Compound  Symmetry  System  Functional  Remark  Result
amorphous Al2O3 between Mo(110) electrodes with 6.2 more O per nm²  -  O atom (bonded to 3 Al at 1.72 to 1.82 Å; 2.4 Å from the defect's centre; 3.5 Å into the amorphous Al2O3 from the electrode's outer plane) at an O vacancy (3.9 Å into the amorphous Al2O3 from the electrode's outer plane) in a stack  r2SCAN ΔSCF  atoms' shifts narrowly missed their lab check; one small model of the interface; the stack has a lower, rebuilt form; includes a wider rearrangement of the stack; the oxide's binding energies are probably too high  binding energy of the oxygen 1s core level from the Fermi energy, calibrated using one experimental line 532.70 eV
Si(100)-(2×1), with one NH2 and one H on each dimer, and every NH2 on the same side of the row  -  Al atom (bonded to 2 C and Cl, and to N of the surface) of intact adsorbed AlMe2Cl, coverage 0.85 per nm²  PBEsol ΔSCF on r2SCAN+rVV10 geometries  its lab check passed, but had no case like this; its calibration, in a metal, may not carry over  Al 2p3/2 core-level binding energy (CLBE, from the surface's pre-adsorption vacuum level, aligned to one measured peak) 77.22 eV
solid HfF4  C2/c  etch reaction HfF4(s) + 2 Hacnac(g) → HfF2(acnac)2(g) + 2 HF(g) (acnac = 4-iminopent-2-en-2-olate)  ωB97M-V//r2SCAN+rVV10  only r2SCAN+rVV10 has a lab check's verdict  net reaction energy per atom removed 2.39 eV
amorphous In-Ga-Zn oxide (In:Ga:Zn = 1:3:2)  -  13 O atoms (those within 4 Å of the defect) at interstitial H (charge -1; as H on metal; nearest metals Zn at 1.7 Å, Zn at 1.7 Å, Ga at 2.8 Å, Ga at 3.0 Å and Ga at 3.4 Å)  r2SCAN  not checked against measurements; a learned potential made the glass; usually not the lowest form at this charge; without the cell's charged background, about 0.2 eV higher per unit of positive charge  initial-state ⟨E_B(defect) − E_B(no defect)⟩ for the O 1s level of the same atoms -0.04 eV